DFT results

WMoSe2Te2 (P-6m2), neutral Mo interstitial, 24-atom cell by rev-vdW-DF2 (remark: doubtful: the cells may differ in a second way, such as a distortion that only some of them made, so their differences needn't come from the stated change) => calculated energy of the lowest unoccupied state relative to the highest occupied state 0.000 eV
S<sub>3</sub>Se<sub>4</sub>TeW<sub>4</sub> (P3m1), Bi dopant on a Se site (site 3 of 4), 1 of 12 replaced by r²SCAN+rVV10 => calculated energy of the lowest unoccupied state relative to the highest occupied state 0.000 eV
Al<sub>2</sub>GaIn<sub>2</sub>P<sub>5</sub> (I-4m2), neutral P vacancy (next to 4 Al), 30 atoms per supercell by DFT-PBEsol => calculated energy of the lowest unoccupied state relative to the highest occupied state 0.000 eV
HfSe<sub>2</sub>Te<sub>2</sub>Zr (P2/m), neutral Zr vacancy, 24 atoms per supercell by DFT-PBEsol => calculated energy of the lowest unoccupied state relative to the highest occupied state 0.000 eV
GaGe<sub>2</sub>SbSeTe<sub>4</sub> (P3m1), Si dopant on a Sb site, 1 of 4 replaced by DFT (LDA) => calculated energy of the lowest unoccupied state relative to the highest occupied state 0.000 eV
InMo<sub>3</sub>Se<sub>3</sub> (P6<sub>3</sub>/m), Bi dopant on an In site, 1 of 4 replaced by DFT (LDA) => calculated energy of the lowest unoccupied state relative to the highest occupied state 0.000 eV
LiNaSb<sub>2</sub>Se<sub>4</sub> (Cm), Cd dopant on a Li site, 1 of 4 replaced by LAK => calculated energy of the lowest unoccupied state relative to the highest occupied state 0.000 eV
Ge<sub>7</sub>Si<sub>5</sub> (P3m1), neutral Ge vacancy (site 2 of 7), 48 atoms per supercell by DFT-HSE06 (remark: doubtful: the moment doesn't fit the electron count, so bands are partly filled on this k-mesh) => calculated energy of the lowest unoccupied state relative to the highest occupied state 0.000 eV, total spin magnetic moment of the cell 1 μ_B, largest local spin magnetic moment μ<sub>spin</sub> 0.187 μ_B
SnSi7C8 (R3m), B substituting for C (site 7 of 8), 12.5% B by DFT-r2SCAN => calculated energy of the lowest unoccupied state relative to the highest occupied state 0.000 eV
Ga<sub>3</sub>InP<sub>4</sub> (R3m), neutral P vacancy (site 1 of 4), 32 atoms per supercell by PBE+D3 => calculated energy of the lowest unoccupied state relative to the highest occupied state 0.000 eV
Na3Bi (Fm-3m), neutral Bi vacancy, 32-atom cell by DFT (LDA) => calculated energy of the lowest unoccupied state relative to the highest occupied state 0.000 eV
Ge (germanium) (R-3m), substitutional Ga, doped with 3.12% gallium and biaxially strained by +1.6% in the (111) plane by DFT-r2SCAN => calculated energy of the lowest unoccupied state relative to the highest occupied state 0.000 eV